- orthorhombic ScPb<sub>2</sub>TaO<sub>6</sub> (space group No. 25), uniaxial [001] strain of +1%: DFT (PBE) longest distance from Sc to its first shell of neighbours 2.317 Å, mean transverse strain -0.240 %
- monoclinic ordered Sc<sub>0.5</sub>Ga<sub>0.5</sub>N (space group No. 8), -1.5% (001) biaxial strain: DFT-LDA longest distance from Sc to its first shell of neighbours 2.130 Å, strain normal to the (001) plane 1.072 %
- orthorhombic YScIn<sub>2</sub>N<sub>4</sub> (space group No. 25), uniaxial [100] strain of +1.6%: DFT (PBE) longest distance from Sc to its first shell of neighbours 2.357 Å, mean transverse strain -0.353 %
- Sc2InAlN4 (space group Pmmm), at 5 GPa: DFT (PBEsol) longest distance from Sc to its first shell of neighbours 2.222 Å, change in volume -2.258 %
- monoclinic Sc<sub>5</sub>AlN<sub>6</sub> (space group No. 12), -1% (001) biaxial strain: DFT (PBE) longest distance from Sc to its first shell of neighbours 2.305 Å, strain normal to the (001) plane 0.540 %
- orthorhombic bismuth scandate (BiScO<sub>3</sub>) (space group No. 62), uniaxial [100] strain of -1.5%: DFT (PBEsol) longest distance from Sc to its first shell of neighbours 2.116 Å, mean transverse strain 0.495 %